Simulation summary

## GeHf3Si5 in Cmcm, (011) slab
r2SCAN results
E_surf: 1.4 J m⁻²

## monoclinic OTi
r2SCAN+U results
bulk elastic modulus: 179 GPa

## La4LuN4O in C2/m, (31-2) slab
r2SCAN+rVV10 results
E_surf: 1.0 J m⁻²

## As2NiRhYb in P4/nmm, (112) slab
RPBE results
DFT (RPBE) adsorption energy for O*: 0.63 eV
E_ads of CO (RPBE): -1.33 eV
energy of adsorption of O minus that of CO using the Hammer–Hansen–Nørskov revised PBE (RPBE) functional: 1.96 eV

## Sc5O3N3 in Cmcm
r2SCAN results
magnetization M: 0.0 μ_B/atom

## Ba39TcBi16O16 in I4/mmm
r2SCANh results
atomic volume: 34 A^3/atom

## Ti7Pd11In2 in P4/mmm
r2SCAN results
theoretical density: 9.03 g/cm³
energy relative to competing phases: 31 meV per atom
cohesive energy: 4.71 eV/atom
DOS at EF: 0.66 per eV per atom

## Hf15N30Nd2Sc13 in C2/m
r2SCAN results
theoretical density: 9.29 g/cm³
energy relative to competing phases: 31 meV per atom
DOS at EF: 0.22 per eV per atom

## CsI5Th2 in P1
r2SCAN+rVV10 results
formation energy per atom: -1.3 eV/atom

## C12GeSi11 in P31m, (11-20) slab
band alignment in G0W0 (on r2SCAN's bands) results
G0W0 ionization potential: 6.65 eV
electron affinity χ at the G_0W_0 level: 3.14 eV
G₀W₀ band-edge margin for HER at pH 7: 0.88 eV
O₂/H₂O redox energy at pH 7 relative to the G0W0 quasiparticle VBM: 1.40 eV
lower of the G0W0 driving forces for HER and OER on the most stable facet at pH 7: 0.88 eV

## La2O8PTa in P21
HSE06 results
atomic volume: 14 A^3/atom

## La3N6Ta2 in I4/mmm
r2SCAN results
γ (most stable face and termination): 1.09 J m⁻²
electron work function for the energetically most favorable surface orientation and termination: 1.76 eV

## HfInScSe4 in P21/m
r2SCAN+rVV10 results
calculated band gap: 0.8 eV

## V4O9 in C2/m
r2SCAN+U+rVV10 results
remark: the magnetic order is undecided
maximum magnetic moment on an individual atom: 0.72 μB
saturation magnetization: 0.15 T
absolute value of the spin polarization at EF: 100 %
energy advantage of parallel spin alignment over the best alternative arrangement: 0.0 meV per magnetic atom

## Co2VSi in Fm-3m
r2SCAN results
magnetization M: 0.8 μ_B/atom

## C2TiW in P63/mmc
r2SCAN results
atomic volume: 10 A^3/atom

## Mg2Pt2Ru3IrO16 in Imm2
r2SCAN results
maximum magnetic moment on an individual atom: 1.32 μB
saturation magnetization: 0.00 T

## As4GeKLiZn in I-4
r2SCAN+rVV10 results
formation energy per atom: -0.4 eV/atom

## AlGdO3 perovskite, (112) slab, against: SiC
r2SCAN results
remark: about 0.3 eV less on a face of like energy
ionization energy (IE) calculated with a semilocal XC functional: 7.20 eV
semilocal EA: 2.37 eV

## BiLaMg6O9 in P21/m
r2SCAN results
G-modulus: 58 GPa
Young's modulus: 146 GPa

## Al3Gd2NaO12Si2 in I41/acd
r2SCAN results
calculated band gap: 4.5 eV

## Be2MnP2 in P-3m1
r2SCANh results
calculated smallest direct gap: 1.90 eV
theoretical density: 3.21 g/cm³
energy relative to competing phases: -53 meV per atom

## orthorhombic LaO3Sc, (001) slab
r2SCAN results
E_surf: 1.3 J m⁻²

## GeRbRh in P4/nmm
r2SCAN results
G-modulus: 7 GPa
Young's modulus: 18 GPa